Q: What does RS-DDH+SOC give for LaBiAl<sub>2</sub>O<sub>6</sub> [Imm2] (uniaxial strain ε = -3% along [100])?
A: The computed E<sub>gap</sub> is 4.59 eV.

Q: What does v2-sregTM give for BaHfSb<sub>2</sub> [R-3m] (fixed BaHfAs<sub>2</sub> cell)?
A: The computed E<sub>gap</sub> is 0.00 eV.